* tetragonal Ba2 F2 O1 Se2 V2 in #139, +1.5% strain along [100], no Poisson relaxation: r2SCAN+D3(BJ) (remark: not the ground state) total magnetic moment per atom 0.67 μB per atom
* 1T-VTe2 in P-3m1, -1.5% biaxial strain in the (0001) plane: r2SCAN+rVV10 total magnetic moment per atom 0.43 μB per atom
* NbCoPb in F-43m, on the lattice of NbIrPb: LDA total magnetic moment per atom 0.00 μB per atom
* Rb2CrBr4 in I4/mmm: HSE06 total magnetic moment per atom 0.57 μB per atom
* triclinic Cu1 O6 V2 in #2, uniaxially strained by -0.5% along [001]: r2SCAN+rVV10 total magnetic moment per atom 0.11 μB per atom
* hexagonal Ce1 Ge1 Li1 in #194: GAM total magnetic moment per atom 0.36 μB per atom
* MnRhPtAl in F-43m, on the lattice of MnCoPtAl: r2SCAN+rVV10 total magnetic moment per atom 1.22 μB per atom
* tetragonal Co1 Lu6 Ni4 Rh1 in #139: PBEsol total magnetic moment per atom 0.03 μB per atom